DFT results

Crystal, Case, Functional, Remark, Harmonic wavenumber [cm-1]
α-cristobalite SiO2(101) surface with 4.9 single silanol groups per nm², "band of the bend of OH bonded to Si (the highest in wavenumber of 3 such; one mode per cell) at the reacting site before the step Mg-O-H* + HfCl4 → Mg-O-HfCl3* + HCl (earlier: MgCp2 binds at O-H and loses Cp as CpH, then H2O replaces the grafted group's Cp with OH, releasing CpH), 1.6 nm² supercell", r2SCAN+rVV10, "such values missed their lab check in r2SCAN+rVV10; other bonds also changed, which the equation doesn't show", 1050